First-principles data

Within DFT (PBEsol), Hf2CrAg [P4/mmm] is found to have a density of states within about 0.2 eV of the Fermi level of 0.923 states/eV per atom, a mean Fermi velocity of 3.227 10⁵ m/s, a shear modulus (Hill average) of 40.21 GPa, a Young's modulus (Hill average) of 109.8 GPa, an elastic constant C11 of 215.7 GPa and an elastic constant C12 of 96.42 GPa. Ta₅Ti₂ [R3̄m] was studied in DFT (PBEsol), where its density of states within about 0.2 eV of the Fermi level equals 1.642 states/eV per atom. AlWO₄ [C2/m] ((001) biaxial strain, ε = +2.4%) was studied in v2-sregTM (remark: doubtful), where its mean electron effective mass equals 2.19 electron masses. Within r2SCAN meta-GGA, VTi₃N₂ [Imma] is found to have a calculated band gap of 0.0 eV.